Simulation summary

Within DFT-r2SCAN, Cl substituting for O in Cu3BiO4 (Pm-3n) (1 in 16) is found to have an a of 5.781 Å, a mean dopant-site bond length (CN = 3) of 2.292 Å and a relative change in volume per atom of 4.655 %.

A (111) film of Fr2PtI6 (about 13 Å thick (on the ordered crystal's own axes), with Rb for the outermost Fr) was studied in mBEEF, where its electron affinity (EA) equals 4.9 eV.

Within DFT-PBEsol, the (100) facet of Nb₂ScSi₂ (P4/mbm) (slab thickness = 17.1 Å) is found to have a surface energy of 2.8 J m-2.

Within DFT-r2SCAN, the (101) facet of Sn₃Y₅ (I4/mcm) (slab thickness = 10.8 Å) is found to have a surface energy of 1.0 J m-2.

Within rev-vdW-DF2, the (112̄0) facet of Hf₂P₂Pd (P6₃/mmc) (slab thickness = 7.8 Å) (remark: doubtful: it includes the strain energy of another functional's geometry) is found to have a surface energy of 1.6 J m-2.

Substitutional barium on the calcium site in CaNi₂O₈P₂ (R3̄) (1/4 substitution) was studied in DFT-r2SCAN, where its calculated maximum gap around the Fermi energy equals 3.129 eV and its calculated energy separation between the highest filled and lowest empty states equals 3.129 eV.

Ag substituting for Rh (site 1 of 2) in NbRh (Pmma) (1 in 12) was studied in DFT-HSE06, where its near-Fermi-level density of states (DOS, window half-width ≈ 0.4 eV) equals 0.692 states/eV per atom.

Within DFT-HSE06, substitutional cadmium on the palladium site in Ni₂PdSn (P4/mmm) (1/8 substitution) (remark: doubtful: it includes the strain energy of another functional's geometry) is found to have a substitution energy E_sub of 1.0 eV.

Within PET-OMAD-S (machine-learned potential), substitutional lead on the silicon site in thortveitite (O₇Sc₂Si₂) (1/6 substitution) is found to have a substitution energy E_sub of 7.4 eV.

Br substituting for S (2-fold site) in RbFeS2 (C2/m) (1 in 20) was studied in DFT-PBEsol (remark: doubtful), where its cell spin magnetic moment equals 0.023 Bohr magnetons and its maximum spin magnetic moment on a single atom equals 2.449 Bohr magnetons.

Within DFT-PBEsol, the (110) facet of Ir₃Ni (P4/mmm) (slab thickness = 3.8 Å) is found to have a surface energy of 3.2 J m-2.

The (100) facet of Cu₇Ni₃ (C2/m) (slab thickness = 12.4 Å) was studied in r²SCAN+rVV10, where its surface energy equals 2.6 J m-2.

A neutral Co-on-Ir antisite (next to 1 Co, 8 Ir and 3 Ni) in Ir6CoNi (C2/m) (32-atom cell) was studied in DFT-PBEsol, where its near-Fermi-level density of states (DOS, window half-width ≈ 0.4 eV) equals 1.200 states/eV per atom, its degree of spin polarisation around EF equals -4.08 %, its cell spin magnetic moment equals 6.909 Bohr magnetons and its maximum spin magnetic moment on a single atom equals 1.250 Bohr magnetons.

Within HSEsol, the (100) facet of CSb₂Sc₂Y₂ (I4/mmm) (slab thickness = 11.1 Å) is found to have a work function Φ of 3.3 eV.

Substitutional indium on the magnesium site in F₆MgMnRb₂ (Fm3̄m) (1/4 substitution) was studied in DFT-r2SCAN (remark: doubtful), where its cell spin magnetic moment equals 19 Bohr magnetons.

Within DFT-PBEsol, neutral cesium on the potassium site in ordered Cs₀.₅K₀.₅InI₂ (P2/m) (relative to the pure elements, supercell of 32 atoms) is found to have a defect formation enthalpy ΔHf of -0.2 eV.